DFT results

When the ligand transfer O* + TaF5 → O-TaF4* + F*, which hands F to a top In atom (originally bonded to 5 O) on clean In2O3(111) surface of the bixbyite phase (1.78 nm² supercell) is calculated with r2SCAN+rVV10, the atomic charge of the reacting In atom at the transition state from Bader analysis is 1.95 e, the atomic charge of the reacting O atom at the transition state from Bader analysis is -1.25 e, the atomic charge of the reacting Ta atom at the transition state from Bader analysis is 3.14 e and the atomic charge of the reacting F atom at the transition state from Bader analysis is -0.79 e.
We ran r2SCAN+rVV10 on the reaction H2(g) + CH3* → H* + CH4(g) (exchange with a surface group; the molecule's H atom bonds to the surface group's C atom, and the rest of the molecule stays on the surface) at a surface In atom on otherwise uncovered (10-10) surface of InN (N-H at a neighbouring site, 1.61 nm² periodic surface cell) and found that its Bader partial charge of the reacting indium atom at the transition state is 1.56 e and its Bader partial charge of the reacting carbon atom at the transition state is -0.40 e.